Calculated properties

Calculations on an O vacancy near the interface of a-HfO2 on ML WS2 (2.1 Å into the amorphous HfO2 from interface 1, at a site bonded to 3 Hf) with HSE06+D3(BJ) (remark: one site in one model; shallow levels aren't counted; a lower structure may be missing) yield a stable charge state across the band gap of monolayer WS2 of 2 e.